Calculated properties

Q: What does r2SCAN on r2SCAN+rVV10 geometries give for a surface W atom (bonded to H and 10 W, and to 2 C of the adsorbate; 0.1 Å above the adsorbate-free surface's top heavy atom; one of 2 alike) beside the adsorbed product of the step ZnEt* → Zn* + Et* (earlier: ZnEt2 dissociates at its bond to Et) on clean W(110) surface (θ = 0.88 nm⁻²) (remark: the product may have lower forms)?
A: The atoms-in-molecules (AIM) charge on W in the ground state is 0.26 e, the final-state Bader charge of W, including the core-hole charge is -0.32 e and the max–min spread in initial-state W 4f7/2 chemical shifts among like atoms is 0.09 eV.

Q: What does DFT (r2SCAN) give for a vanadium substitutional on Si in ruthenium monosilicide [#221] (remark: not checked against measurements; the lone guest isn't fully relaxed)?
A: The dissolution energy of V with elemental bulk V and Si as reference states is 0.28 eV.

Task: estimate the r2SCAN+rVV10//rev-vdW-DF2 result for CH3OH* → CH2OH* + H* on Ru(0001) precovered with 2.9 CH2CHCH2/nm² (A = 1.02 nm²) (remark: not checked against measurements).
Answer: surface reaction energy ΔE, each adsorbate in its own cell -0.48 eV

Q: What does ωB97M-V/SMD//B3LYP-D4 give for the second intermediate in the aqueous cleavage of the Si-Si bond of SiH(OH)-Si on an edge of a ten-atom cage cut from silicon and capped with H, as on a (100) face (a cluster model of silicon) by NH2O⁻ (3 further explicit waters, etchant at 1 mol/L, associative path; at this point: with the bond broken and a new group on the center)?
A: The IAO charge on the central Si atom is 1.22 e and the IAO charge on the leaving Si is -0.41 e.

Q: What does r2SCAN ΔSCF on r2SCAN+rVV10 geometries give for a surface Zr atom (bonded to 5 O, and to O of the adsorbate; 1.2 Å below the adsorbate-free surface's top heavy atom; one of 2 alike) beside reacted MoO2Cl2 (split into ClMoO2 (on O and Zr) and Cl (on Zr)) on bare monoclinic ZrO2(001) (coverage 0.93 per nm²) (remark: its lab check passed, but had no case like this; the surface is metastable, as it has a lower form; other products may be lower; less sure for a transition metal in a compound)?
A: The Zr 3d5/2 relative binding energy (substrate line set to zero) is 0.03 eV, the initial-state part of BE(Zr 3d5/2) − BE(substrate Zr 3d5/2) is -0.16 eV and the final-state (screening) contribution to the Zr 3d5/2 binding energy shift from the substrate line is 0.19 eV.

Task: estimate the hybrid DFT (HSE06) result for a N_C center in carbon [#227] (total magnetic moment 0 μB for q = +1 and 1 μB for q = 0).
Answer: donor level (+/0) above E_v 3.44 eV and donor ionization energy (+/0) 1.85 eV
Experiment gives C (diamond, Fd-3m) a defect level below the conduction band of 1.7 eV (for N, donor, deep level) and a defect level below the conduction band of 1.7 eV (for N, donor).

Q: What does r2SCAN+rVV10 give for the reaction Ga(CH3)2* + H* → GaCH3* + CH4(g) (elimination from an adsorbed fragment; the group's CH3 leaves with the other site's H) at two bonded surface atoms (Ge-Ga(CH3)2 and Ge-H) on otherwise H-covered Ge(110) (1.36 nm² cell)?
A: The change in activation barrier due to zero-point energy is -0.08 eV and the ZPE contribution to the reaction energy, taken to the separated products is 0.03 eV.

Q: What does DFT (r2SCAN) give for decohesion between adjacent (111) planes in cadmium selenide [#216] (split across an interplanar gap of 2.65 Å, exposing cadmium on one face and selenium on the opposite face) (remark: on a k-mesh that may miss the band edges)?
A: The theoretical bandgap at a rigid opening displacement of 1.4 Å is 0.00 eV, the theoretical bandgap at a rigid opening displacement of 1.9 Å is 0.00 eV, the theoretical bandgap at a rigid opening displacement of 2.6 Å is 0.00 eV and the theoretical bandgap at a rigid opening displacement of 3.6 Å is 0.00 eV.